PET-MAD-S 1.6 (machine-learned potential) run on Sc2YSe in No. 160 finished: volume = 25.4 Å³ per atom
DFT (r2SCAN) run on Sc2MnTeO8 in Cmmm, spins alternating (001) planes finished: largest spin moment on one atom = 2.871 μB, median energy of the optical transitions = 6.457 eV, energy relative to the ferromagnetic start = -0.36 meV per Mn atom